1. gaseous Hf(vinyl)(NMe2)3, name: tris(dimethylamido)(vinyl)hafnium: ωB97M-V without VV10//ωB97X-D3(BJ) molecular dipole moment 1.39 D
2. gaseous triplet CuH(SiH3)(acac), acac: acetylacetonate: ωB97X-D3(BJ) (remark: a species has a lower, rearranged form; a species is a high-lying triplet, not what would really form) molecular dipole moment 3.54 D
3. gaseous In(NH2)2Cl: ωB97X-D3(BJ) molecular dipole moment 3.51 D
4. gaseous YCl3(py), name: trichloro(pyridine)yttrium: ωB97M-V without VV10//ωB97X-D3(BJ) molecular dipole moment 8.47 D
5. gaseous SiH3SCH3: ωB97X-D3(BJ) molecular dipole moment 1.46 D
6. gaseous RhH(GeH3)Cp(CO): ωB97X-D3(BJ) molecular dipole moment 2.96 D
7. gaseous BBr2PH2: ωB97X-D3(BJ) molecular dipole moment 1.04 D
8. gaseous Fe(C11H16N)2 (C11H16N has SMILES c1cc[c-](CN2CCCCC2)c1), from the P21/c structure with 2 formula units per primitive unit cell: rev-vdW-DF2 molecular dipole moment 0.81 D, average Fe–C bond length 2.035 Å